DFT results

o-HfO₂ (Pca2₁, no. 29), N incorporated on the O sublattice (N_O), charge +2, spin 1/2, on the O site with 3 Hf at a mean 2.10 Å, about C1 symmetry, nucleus: Hf with 6 O at 2.05 to 2.20 Å and 1 N at 2.20 Å, 2.2 Å from the atom with the most spin; PBEsol on HSE06 geometries (remark: the electron may be partly the host's own); net spin on the atom (in its Voronoi cell) -0.006 electrons
Cu(111) with one atom added on the surface, reaction Cu* + CH3COOH(g) → Cu(CH3COO)* + 0.5 H2(g) at the added Cu atom (originally bonded to 3 Cu), A = 1.37 nm² per surface cell; r2SCAN+rVV10 (remark: not checked against measurements); reaction energy of the ligand's uptake -1.21 eV
zirconium beryllium silicide (ZrBeSi) (P6₃/mmc, no. 194), DFT-r2SCAN optimised crystal structure; DFT (r2SCAN); mean Fermi velocity 5.87 ×10⁵ m/s
amorphous mixed oxide of indium, gallium and zinc in the atomic proportions 1:1:4, Zn atom (bonded to 4 O at 1.95 to 2.02 Å), quenched, defect-free, sample ID 3; DFT (r2SCAN) (remark: such values missed their lab check; a learned potential made the glass); quadrupole coupling C_Q of ⁶⁷Zn 16.4 MHz; field-gradient asymmetry η 0.26
zinc-blende GaP (F-43m, no. 216), Mo incorporated on the Ga sublattice (Mo_Ga), net charge -1 per defect, number density 1 x 10^20/cm^3, scattering by free charge carriers excluded; PBEsol (partly with r2SCAN force constants) + T-matrix and Boltzmann transport (remark: the same calculation in r2SCAN missed its lab check on dopants that give free carriers; the defect's scattering is probably a little low; from a small supercell, whose images affect the defect strongly); lattice thermal conductivity at 300 K (free paths limited by boundaries to 20 nm) 7.12 W/(m K); lattice thermal conductivity at 300 K (free paths limited by boundaries to 100 nm) 16.9 W/(m K); lattice thermal conductivity at 300 K (free paths limited by boundaries to 1000 nm) 38.6 W/(m K)
Br⁻ production by DEA to gas-phase IrOBr₃ with IrOBr₂ as the neutral fragment; PBE0-D3(BJ)//ωB97X-D3(BJ) (remark: not checked against measurements); thermochemical threshold energy at 0 K -1.47 eV
polar orthorhombic (Pca21) ZrO2 with Zn on 6.25% of the cation sites and compensating vacancies on 3.12% of the O sites, stress-free, one quasi-random Zr30Zn2O62 cell, single domain, axis 1 the long one and 3 along the polarization as counted from fluorite; r2SCAN+rVV10 (remark: not checked against measurements); elastic constant C11 326 GPa; elastic constant C22 367 GPa; elastic constant C33 373 GPa; elastic constant C23 129 GPa; elastic constant C13 102 GPa; elastic constant C12 132 GPa
fcc Rh(111) / ≈20 Å melt-quenched a-TaN / fcc Rh(111), most stable of 3 small realizations, stack listed from the bottom, parallel close-packed rows, two leads twin-related; DFT (PBEsol) (remark: the same calculation in r2SCAN missed its lab check; a learned potential made the glass); rigid work of separation (at the weakest rigid cut) 4.04 J/m²; relaxed work of separation (at the weakest rigid cut) 3.92 J/m²; rigid work of separation (between the lower Rh and the TaN) 5.96 J/m²; rigid work of separation (between the TaN and the upper Rh) 5.96 J/m²
monoclinic ZrO2 (P21/c), interstitial Fe; hybrid DFT (HSE06) (remark: a lower state may be missing; less sure for a partly filled d or f shell; the host's gap may be too narrow; this method missed its lab check); transition level above valence band (+1/0) 4.49 eV; transition level below conduction band (+1/0) 0.77 eV; transition level above valence band (0/-1) 4.89 eV; transition level below conduction band (0/-1) 0.38 eV
lithium calcium silicide (LiCaSi₂) (Pnma, no. 62), relaxed using the r2SCAN functional, b the shortest axis and c the longest; DFT (r2SCAN); ballistic conductance per area (across the (001) plane) 0.193 ×10¹⁵ S/m²; ballistic conductance per area (across the (100) plane) 0.212 ×10¹⁵ S/m²; ballistic conductance per area (across the (010) plane) 0.368 ×10¹⁵ S/m²; ballistic conductance per area (across the (110) plane) 0.359 ×10¹⁵ S/m²; ballistic conductance per area (across the (101) plane) 0.204 ×10¹⁵ S/m²; ballistic conductance per area (across the (011) plane) 0.356 ×10¹⁵ S/m²
H/Ge(100)-(2×1) with H-Ge-Ge-H dimers, etch step (*Ge)2(*GeH)GeF + HF(g) + NH3(g) → (*Ge)(*GeH)GeF2 + *GeH + NH3(g) (HF breaking the Ge-Ge back bond, with NH3 as the proton's relay), 1.28 nm² slab model; HSE06-D3(BJ)//r2SCAN+rVV10 with a ωB97M-V cluster correction (remark: not checked against measurements); co-adsorption energy of both molecules before reaction (negative if bound) -1.08 eV; reaction energy (from the separated reactants to the separated products) 0.08 eV; reaction energy (from the separated reactants to the adsorbed products, before desorption) -0.27 eV; desorption energy of the gaseous product 0.35 eV
rhombohedral TiBaO₃ (R3m, no. 160), As interstitial (Asᵢ), each chemical potential set to the energy per atom of the pure element; hybrid DFT (HSE06) (remark: a lower state may be missing; not checked against measurements); formation energy with Fermi level in mid gap 4.11 eV; most stable charge with Fermi level in mid gap 3 e; formation energy with Fermi level at valence band top (charge +3) -2.32 eV; formation energy with Fermi level at valence band top (charge +1) 4.15 eV; formation energy with Fermi level at valence band top (charge -1) 10.90 eV